compound	symmetry	functional	result
CoMn2Ni6	C2/m	PBEsol+DMFT	calculated energy band gap 0.0 eV
Mg4RhPd2Ag intermetallic	R-3m	DFT (PBEsol)	enthalpy of formation -0.5 eV/atom